With rev-vdW-DF2, we obtain for an ordered monolayer of the amine C10H6F17N (R-NH2 → RNH2*, R = 1H,1H,2H,2H-perfluorodecyl) on pristine (111) facet of Ag (surface density 2.78 molecules per nm², 1 in each cell) (remark: this kind of calculation missed its lab check; such tilts were far too large) a tilt angle of the tails relative to the surface normal of 50 deg.
Calculations on an O atom (neighbours Ga at 1.85 Å (which has 5 O), In at 2.08 Å (5 O), In at 2.11 Å (5 O)) in amorphous indium gallium zinc oxide with an atomic ratio of In:Ga:Zn = 10:1:1 (no defects, quench #7, broadening = 1 eV, energy calibrated to expt. ZnO peak) with LAK with a full core hole on r2SCAN geometries (remark: not checked against measurements; a learned potential made the glass) yield a σ_peak (O K-edge absorption, 1st of 2 peaks) of 1.07 Mb and an O K-edge XANES peak height (absolute cross section, 2nd of 2 peaks) of 0.85 Mb.
Calculations on a defect pair of indium-site silicon and a vacancy on the phosphorus sublattice (Si_In–V_P) in zinc blende InP (space group F-43m) (lowest-energy structure taken separately for each charge) with DFT-HSE06 (remark: the pair may not be bound) yield a lowest principal value of the force dipole tensor at defect charge q = +2, Fermi level at the top of the valence band (positive when it dilates the crystal) of -2.3 eV, a middle eigenvalue of the elastic dipole tensor, charge state +2, E_F at the valence band maximum (positive for lattice expansion) of -2.3 eV and a P_1 in the +2 charge state for E_F = E_v (elastic dipole principal values ordered P_1 ≥ P_2 ≥ P_3, positive for dilatation of the crystal) of 1.9 eV.
With DFT-r2SCAN, we obtain for indium-site rhenium (Re_In) in bixbyite In2O3 (on In bonded to 6 O at 2.18 Å on average, magnetization 2 μB per cell at charge +2 and 3 μB per cell at charge +1, not the lowest-energy form at charge +2) (remark: such energies were too low in their lab check) a vertical photoionisation energy for electron release from charge state +1 of 1.21 eV.
Calculations on adsorbed F on the stepped (211) face of Ir (4 F adatoms per cell (5.5 nm⁻²), the most weakly bound one in its preferred site while the rest remain adsorbed) with rev-vdW-DF2 yield a vertical position of F above the clean surface's outermost atoms of 1.91 Å, a F–Ir nearest-neighbour distance of 1.90 Å, a distance between F and its nearest F neighbour in the adsorbed layer of 2.73 Å and a F Bader charge of -0.46 e.
Calculations on In_6 cluster supported on a MoTe2 monolayer (adsorption only, no surface reaction) with DFT-PBEsol (remark: the same calculation in r2SCAN+rVV10 missed its lab check) yield a relative energy of the upright or heaped isomer with respect to the flat-lying isomer of -0.14 eV.
With harmonic transition-state theory on rev-vdW-DF2, we obtain for the dissociation of adsorbed HCHO into adsorbed CH2 and O on Cl-precovered Rh(111) (6.0 Cl atoms per nm²) (lateral cell area: 1.01 nm²) (remark: this method missed its lab check on clean surfaces' barriers) a log10(k_1/s⁻¹), forward step, T = 200 °C of -1.2, a log10(k_1/s⁻¹), forward step, T = 300 °C of 1.1, a log10(k_1/s⁻¹), forward step, T = 400 °C of 2.7, a 300 °C reverse rate constant per site at unit coverages, log10(k/s⁻¹) of 3.3 and a log₁₀ of the reaction probability per gas-surface collision at 300 °C, without blocking by the layer of -10.0.
With DFT-r2SCAN, we obtain for a defect pair of scandium-site lanthanum and a vacancy on the scandium sublattice (La_Sc–V_Sc) in cubic Sc2O3 (at the global minimum of its migration energy profile) (remark: a rival form or path lies close; not checked against measurements) a defect relaxation volume in charge state -3 at E_F = E_VBM of 23.8 Å³ and a trace of the relaxation volume tensor for q = -3, E_F at the CBM of 19.8 Å³.
With RPBE, we obtain for Si dangling bond back-bonded to two Si and one O near the HfSiO4/Si(001) interface (0.7 Å into the Si from interface 1, the upper (001) face of Si against HfSiO4, total charge 0, reaction: Si-H + HF → Si-F + H2) (remark: one path at one site in one model; not checked against measurements) a relative energy of the initial configuration (zero: neutral passivated defect alone + gaseous HF) of 0.67 eV, a TS energy vs. isolated neutral passivated site + HF(g) of 1.07 eV, a final-state energy relative to the isolated neutral passivated site and gas-phase HF of -0.37 eV and a reaction energy ΔE_r with non-interacting reactants and non-interacting products of -0.98 eV.
Calculations on the reaction Al-N + NH3 → Al-NH2 + H-N of one molecule with one Al-N bond in glassy Al3O3N (at one 2.04 Å bond picked as typical, with the attacked Al bonded to 4 O and 1 N, and the leaving N to 4 Al at angles of 108°, 117° and 124° to the bond, before the molecule comes) with r2SCAN+rVV10 (remark: a learned potential made the glass) yield an attacked-Al Bader charge of 2.50 e and a q_Bader(leaving N) of -2.35 e.
Calculations on a regular O atom (as a self-trapping site) near the interface of amorphous HfO2 on amorphous InGaZn4O7 (2.3 Å into the amorphous InGaZn4O7 from interface 2, at a site bonded to 1 Ga + 1 In + 1 Zn, Fermi level at the VBM of amorphous InGaZn4O7) with HISS (remark: one site in one model; not checked against measurements) yield an E_form in charge state q = 0, referenced to the as-built neutral configuration of 0.01 eV.
Calculations on the band of the bend of NH bonded to C and Si (mixed with the antisymmetric deformation of CH3 bonded to C; the higher in wavenumber of 2 such; one mode per cell) at the reacting site before the step O-SiH2(NHtBu)* + H2O → O-SiH2(OH)* + tBuNH2 (earlier: SiH2(NHtBu)2 binds at O-H and loses NHtBu as tBuNH2) on a-InGaZnO4 with 6.9 surface OH sites per nm² (A_cell = 1.2 nm²) with r2SCAN+rVV10 (remark: such values missed their lab check in r2SCAN+rVV10; one small patch, and a learned potential made the glass) yield a harmonic normal-mode frequency of 1437 1/cm.
Calculations on H_i in a-Sn-Zn-O (Sn:Zn = 1:1) (simulation cell of 155 atoms, sample ID 4) with DFT-HSE06 (remark: a learned potential made the glass; not checked against measurements; the RPA puts such levels lower in energy) yield a position of the (+1/-1) defect level below the bottom of the conduction band (energetically most favourable site for each charge, hydride centres only at -1) of -1.10 eV and an E_C − ε(+1/-1) with each charge state at its lowest-energy site of -0.51 eV.
With DFT-r2SCAN, we obtain for an In atom (bonded to 6 O; 3.70 Å from the defect) at interstitial H (charge -1; as H on metal; nearest metals In at 1.8 Å, In at 1.8 Å, In at 3.2 Å, In at 3.5 Å and In at 3.6 Å) in amorphous indium zinc oxide with an atomic In:Zn ratio of 2:1 (remark: such values missed their lab check, which had only other elements; a learned potential made the glass; usually not the lowest form at this charge; includes a lasting rearrangement of the glass) a C_Q(¹¹⁵In) of -103 MHz and an EFG asymmetry parameter η of 0.41.
Calculations on an ordered alloy formed by replacing 1 out of every 16 Ge atoms with Se in Ge (space group Fd-3m) (F-43m Ge15Se cell, zero net charge, (111)[11-2] shear deformation with all other strains free to relax) with DFT-r2SCAN yield an elastic strain energy per atom at a shear strain of 21% of 56.7 meV atom⁻¹, an elastic strain energy per atom at a shear strain of 24.5% of 75.8 meV atom⁻¹, an elastic strain energy per atom at a shear strain of 28% of 97.4 meV atom⁻¹, an elastic strain energy per atom at a shear strain of 31.5% of 120.6 meV atom⁻¹, an elastic strain energy per atom at a shear strain of 35% of 144.9 meV atom⁻¹ and an elastic strain energy per atom at a shear strain of 35.9% of 151.2 meV atom⁻¹.
With PBEsol on HSE06 geometries, we obtain for S on O's site next to Sn on Hf's site in monoclinic HfO2 (space group P21/c) (charge -1, spin 1/2, on the O site with 3 Hf at a mean 2.08 Å, about C1 symmetry, nucleus: S with 1 Sn at 2.38 Å, 3 Hf at 2.39 to 3.06 Å and 1 O at 2.69 Å, part of the defect, 2.38 Å from the atom with the most spin) (remark: this charge is never the stable one; the isotropic part lacks core polarization) an isotropic hyperfine parameter a for ³³S of 34.2 MHz and a ³³S axial hyperfine coupling constant b (where A∥ = a + 2b) of 14.6 MHz.
Calculations on an O atom (bonded to 2 Ga at 1.79 to 1.93 Å and 1 In at 2.15 Å; 4.6 Å from the defect's centre; 4.6 Å into the amorphous InGa3Zn2O8 from the interface) at an O vacancy (charge 0; 6.5 Å into the amorphous InGa3Zn2O8 from the interface) in a stack of amorphous InGa3Zn2O8 with an amorphous Al2O3 overlayer with PBEsol ΔSCF on HSE06 geometries (remark: atoms' shifts narrowly missed their lab check; one small model of the interface) yield a ΔBE(O 1s), final-state component, w.r.t. avg. BE inside defect-free a-InGa3Zn2O8 of 0.08 eV.
Calculations on diffusion of In along the Cu(111)–Ru(0001) coincidence boundary (heterointerface cell of 13:12 surface cells at 16.1°, Ru lattice strained to fit by -2.7% and -2.7%) with RPBE (remark: the same calculation in r2SCAN missed its lab check; an idealized interface) yield an E_m of the substitutional In–Cu vacancy pair along [-101] of 0.80 eV and an E_m of the substitutional In–Cu vacancy pair along [1-21] of 0.80 eV.
With harmonic transition-state theory on rev-vdW-DF2, we obtain for the surface reaction SiHCl3* → SiHCl2* + Cl* on silicon-terminated Mo3Si(110) precovered with 3.7 PF3/nm² (lateral cell area: 1.35 nm²) (remark: this method missed its lab check on clean surfaces' barriers; a lower path, on which other bonds change too, may exist; any barrier to entering the layer is left out) a log₁₀ of the reaction probability per gas-surface collision at 300 °C, without blocking by the layer of -5.5.
Calculations on an O atom (bonded to 2 Ga and 1 Zn at 1.80 to 2.05 Å) in amorphous gallium zinc oxide with an atomic Ga:Zn ratio of 5:1 (undefected host, quenched structure no. 6) with r2SCAN with semicore states (remark: such values missed their lab check; a learned potential made the glass; the sign means little, as η is near 1) yield an electric quadrupole coupling constant C_Q of the O-17 nucleus of 5.44 MHz.
With DFT-r2SCAN, we obtain for niobium-site iron (Fe_Nb) in B-Nb2O5 (space group C2/c) an unpaired-electron count n_unp at a net charge of +3 of 2, an unpaired-electron count n_unp at a net charge of 0 of 3, an unpaired-electron count n_unp at a net charge of -2 of 5 and an unpaired-electron count n_unp at a net charge of -3 of 4.
Calculations on the reaction Si(hfac)3* + Hhfac(g) → Si(hfac)4* + H* (on O) at a top Si atom (originally bonded to 4 O) on amorphous SiO2 presenting 1.4 free OH per nm² (A = 1.45 nm² per surface cell) with rev-vdW-DF2//r2SCAN+rVV10 (remark: not checked against measurements; a state is an ion pair, not a neutral adsorbed molecule; a state may be metastable; another Si also takes a fifth neighbour, which the equation doesn't show; crowded by its periodic images; one patch of a glass that a learned potential made; the site is in a strained three-membered ring; the surface is metastable, as it has a lower form) yield an energy of reaction for ligand uptake of 0.22 eV.
Calculations on a shorted FeCAP made of (001)-oriented Pca21 HfO2 and (111)-oriented, nitrogen-terminated NbN electrodes (film thickness 8 cation planes, misfit strain taken up by rock-salt NbN, sharp interfaces, no domain walls, P measured from cubic fluorite) with LDA on r2SCAN+rVV10 geometries (remark: the same calculation in HSE06 missed its lab check; an electrode reconstructed) yield a Φ_p (P pointing toward the interface) of 0.54 eV.
With rev-vdW-DF2//r2SCAN+rVV10, we obtain for the (0001) surface of GaN, three quarters of its topmost gallium atoms capped by OH and the remainder by H2O, following adsorption of 5.7 HF per square nanometer (A = 1.05 nm² per surface cell) (remark: a rebuilt layer, which a real surface needn't reach; the polar slab has an unscreened field; the starting surface has a lower form) an E_vac(modified) − E_vac(unmodified), each relative to the potential deep in the slab of 0.76 eV.